Q: What does DFT-PBEsol give for polar orthorhombic (Pca21) ZrO2 with Sn on 3.12% of the cation sites (stress-free, one quasi-random Zr31SnO64 cell, uniform polarization reversal with oxygen crossing the cation planes, through Pbcm) (remark: the same calculation in r2SCAN+rVV10 missed its lab check; real films switch at far lower fields)?
A: The theoretical intrinsic coercivity from the steepest slope of the polarization-reversal path, forward is 14.2 MV/cm and the ideal coercive field from the steepest point of the switching energy profile, backward is 14.2 MV/cm.

Q: What does RPBE give for Al-site Mo in B2 RuAl (remark: not checked against measurements)?
A: The relaxation volume is 2.8 Å^3, the rate of change of formation energy with (001) in-plane biaxial tensile strain is -36 meV/% and the dE_f/dε (uniaxial stress ∥ [100], tensile ε > 0) is -12 meV/%.

Q: What does HSE06 on r2SCAN geometries give for an O atom (bonded to 1 In, 1 Ga and 2 Zn; 2.96 Å from the defect) at interstitial H (charge +1; as a hydroxyl; nearest metals Zn at 2.4 Å, Zn at 2.5 Å, Zn at 2.5 Å, In at 2.7 Å and Ga at 2.9 Å) in amorphous InGaZnO4 (remark: such values missed their lab check; a learned potential made the glass)?
A: The C_Q(¹⁷O) is 3.28 MHz.

Task: estimate the ωB97M-V/SMD//B3LYP-D4 result for the aqueous cleavage of the Ge-S bond of Ge(OH)3-SGeH3 (a cluster model of sulfur-passivated germanium) by OH⁻ (3 additional explicit water molecules, 1 M etchant, associative mechanism) (remark: this method missed its lab check).
Answer: reactant-complex free energy at 25 °C, referenced to the free reactants -11.0 kJ mol⁻¹, Gibbs free energy change at 25 °C from the separated reactants to transition state 1 (Ge-O bond-forming step) 31.5 kJ mol⁻¹, ΔG(INT) vs. separated reactants (adduct, 25 °C) -6.9 kJ mol⁻¹, Gibbs free energy change ΔG on going from the separated reactants to the second TS (Ge–S scission) at 25 °C 1.9 kJ mol⁻¹ and Gibbs free energy of the product complex relative to the separated reactants at 25 °C -22.3 kJ mol⁻¹

Task: estimate the HSE06 on r2SCAN+rVV10 geometries result for the 180° (010) wall between ferroelectric domains of Pca21 orthorhombic Hf$_{0.929}$Ce$_{0.071}$O$_{2}$ (tetragonal mode changing sign across the wall, no offset between polar layers, locally Pbca, one random occupation of a 168-site cell) (remark: not checked against measurements).
Answer: domain wall energy -17 mJ/m² and mean barrier for the wall to move one step, held flat (with oxygen crossing the cation plane) 298 mJ/m²

Task: estimate the r2SCAN ΔSCF on r2SCAN+rVV10 geometries result for a C atom (in C4H11OSi; bonded to 2 H, O and C) of reacted SiMe3(OEt) (split into C4H11OSi (on Ru) and CH3 (on Ru)) on adsorbate-free Ru (0001) facet (adsorbed at an areal density of 0.99/nm²) (remark: its lab check passed, but had no case like this; other products may be lower).
Answer: C 1s core-electron binding energy (CEBE) from E$_{F}$ on a scale anchored to one measured line 285.72 eV

Task: estimate the ωB97X-D3(BJ) result for gaseous BF2(NH3) (name: amminedifluoroboron).
Answer: zero-point vibrational energy (ZPVE) 1.307 eV, lowest vibrational frequency in the harmonic approximation 172 cm⁻¹ and ω$_{max}$ (harmonic) 3611 cm⁻¹

Q: What does r2SCAN+rVV10 on r2SCAN geometries give for interstitial Mo in amorphous AlN (cell average, taking the minimum-energy configuration from each cell) (remark: not checked against measurements; a learned potential made the glass)?
A: The (3+/4+) transition level above the valence band is 0.15 eV, the (2+/3+) triple donor level above the valence band is 0.69 eV, the (+/2+) double donor level above the valence band is 0.98 eV and the (0/+) donor level above the valence band is 1.59 eV.

Task: estimate the harmonic transition-state theory on rev-vdW-DF2 result for CH$_{3}$N(C)CH$_{2}$CN(CH$_{3}$)CH$_{3}$* dissociation to CH$_{3}$N(C)CH$_{2}$CN(CH$_{2}$)CH$_{3}$* + H* at the (111) surface of nickel (remark: this method missed its lab check on barriers).
Answer: base-10 logarithm of the forward reaction rate constant in s⁻¹ at 200 °C 6.3, base-10 logarithm of the forward reaction rate constant in s⁻¹ at 300 °C 7.6, base-10 logarithm of the forward reaction rate constant in s⁻¹ at 400 °C 8.5 and log10 k$_{b}$ (s⁻¹ per site, unit coverages) at 300 °C 5.8

Q: What does transition-state theory on ωB97M-V//r2SCAN+rVV10 give for SiCl4 adsorbed on amorphous SiO2 with 4.1 OH per nm² (1.45 nm² cell, gas at 10 Pa) (remark: not checked against measurements; one patch of a glass that a learned potential made; the reference surface relaxed to a lower form; the slab has a lower form)?
A: The log10 θ$_{eq}$ of the intact molecule at 250 °C, neglecting reactions is -6.6.

Q: What does ωB97M-V//ωB97X-D3(BJ) give for the gas-phase dissociative ionization e⁻ + tBuBr → CH3CBrCH3⁺ + CH3 + 2 e⁻ (parent molecule: tert-butyl bromide)?
A: The thermochemical threshold E$_{th}$(0 K) is 10.84 eV.

Task: estimate the ωB97M-V//ωB97X-D3(BJ) result for gaseous IrCl3(NH2)⁻ (anion of: amidotrichloroiridium) (remark: a ground state's spin is unsure).
Answer: ground state multiplicity M 3